Calculated properties

r²SCAN gives Ta2Si3As (P3112) a mass per unit volume of 9.71 g/cc, a decomposition energy (negative if stable) of 170 meV/atom, a cohesive energy of the solid of 5.80 eV atom⁻¹ and a N(E_F) of 0.26 per eV per atom.
r²SCAN gives CsSiTe2 (P1, triclinic) a mass per unit volume of 3.46 g/cc and a cohesive energy of the solid of 3.10 eV atom⁻¹.
r²SCAN gives GePtU (R3m, rhombohedral) a mass per unit volume of 12.42 g/cc, a decomposition energy (negative if stable) of 185 meV/atom and a cohesive energy of the solid of 5.69 eV atom⁻¹.
r²SCAN predicts that PdZn2 (Fddd, orthorhombic) has a mass per unit volume of 9.39 g/cc, a cohesive energy of the solid of 2.79 eV atom⁻¹ and a N(E_F) of 0.23 per eV per atom.
PBEsol gives Mo12N21Sc4 (Cm, monoclinic) a mass per unit volume of 7.19 g/cc, a decomposition energy (negative if stable) of -43 meV/atom and a N(E_F) of 0.09 per eV per atom.
PBEsol predicts that Co3GaZr2 (P6_3/mmc, hexagonal) has a mass per unit volume of 8.58 g/cc, a decomposition energy (negative if stable) of 8 meV/atom and a N(E_F) of 0.90 per eV per atom.
r²SCAN gives N21Y17Zr2 (I4/mmm, tetragonal) a mass per unit volume of 5.88 g/cc, a decomposition energy (negative if stable) of 153 meV/atom, a cohesive energy of the solid of 6.28 eV atom⁻¹ and a N(E_F) of 0.09 per eV per atom.
r²SCAN predicts that CsS6TaTi2 (P-62m, hexagonal) has a mass per unit volume of 3.79 g/cc, a decomposition energy (negative if stable) of 3 meV/atom, a cohesive energy of the solid of 5.13 eV atom⁻¹ and a N(E_F) of 0.43 per eV per atom.
PBEsol predicts that AsPt8Si7Ti8 (F-43m, cubic) has a mass per unit volume of 9.17 g/cc, a decomposition energy (negative if stable) of 113 meV/atom and a N(E_F) of 0.35 per eV per atom.
r²SCAN gives In2VO4(AsO4) (Pmmn) a mass per unit volume of 5.02 g/cc, a decomposition energy (negative if stable) of 5 meV/atom and a cohesive energy of the solid of 4.86 eV atom⁻¹.
r²SCAN predicts that Ag23O32Sb7SnTc (C2, monoclinic) has a mass per unit volume of 7.45 g/cc and a cohesive energy of the solid of 3.67 eV atom⁻¹.
PBEsol predicts that HfNb4C3NH (Cm, monoclinic) has a mass per unit volume of 9.12 g/cc, a decomposition energy (negative if stable) of 37 meV/atom and a N(E_F) of 0.27 per eV per atom.